Simulation summary

crystal, space group, theory, b-axis hole effective mass [m_0], hole effective mass along a* [m_0], c-axis hole effective mass [m_0]
sodium manganese hafnium telluride (Na2MnHfTe4), "P2/m, #10", r²SCAN+rVV10, 0.31, 0.99, 2.4